According to HSE06 hybrid DFT, a C vacancy near the interface of SiO2 on 4H-SiC(11-20) (distance to interface 2: 5.3 Å, within 4H-SiC, site coordination: 4 Si) (remark: one site in one model; a metastable level; this method missed its lab check) has a vertical transition level for charge 0 to -1 above the VBM of 4H-SiC of 3.34 eV, an energy gained by relaxing the defect in charge state -1 from the geometry of charge state 0 of 0.53 eV, a vertical transition level for charge -1 to 0 above the VBM of 4H-SiC of 2.22 eV, an energy gained by relaxing the defect in charge state 0 from the geometry of charge state -1 of 0.60 eV and a total mass-weighted displacement, 0/-1 of 2.2 amu^½ Å.